First-principles data

Within LDA, a (110) slab of Sc2FeIn (P4/mmm) (slab thickness = 4.5 Å) (remark: doubtful: it includes the strain energy of another functional's geometry) is found to have an E_surf of 1.48 J/m2.